Simulation summary

Formula; Space group; Method; Result
CaB2C6; Cccm; r2SCAN+rVV10; average volume per atom 11.4 A^3/atom
tetragonal La2SnO; P4/nmm, #129; r2SCAN; "volumetric mass density 6.42 g cm⁻³; energy relative to the most stable decomposition products -6 meV/atom; cohesion energy 5.57 eV/atom; electronic DOS g(E_F) 0.28 per eV per atom"